Formula  Space group  System  Theory  Calculated band-gap energy [eV]
(110)-oriented AgCu₂Zn₃ surface  P4/mmm, tetragonal  4.0 Å film  r²SCAN+SOC  0.00
W₃TaMo₂Al₂  Pmm2, orthorhombic  -  HSEsol  0.00
(100)-oriented CaNiSiGe₂ surface  I4mm, tetragonal  8.4 Å film  HSE06  0.00
(010)-oriented BeHg₄Te₅ surface  Cm, monoclinic  8.9 Å film  r²SCAN  1.14